DFT results

formula, symmetry, theory, result
orthorhombic C5H5Cs, Pnma, r2SCAN+rVV10, stiffness coefficient c44 0.8 GPa; stiffness coefficient c55 5.6 GPa; stiffness coefficient c66 4.4 GPa
cubic SrCu3Zr4O12, Im-3, r2SCAN+U, number of electrons in occupied 3d states per Cu atom 9.2; Cu 3d-band center vs. VBM (occupied states) -3.32 eV; number of electrons in occupied 4d states per Zr atom 1.8; Zr 4d-band center vs. VBM (occupied states) -3.30 eV; number of electrons in occupied 2p states per O atom 5.0; O 2p-band center vs. VBM (occupied states) -2.35 eV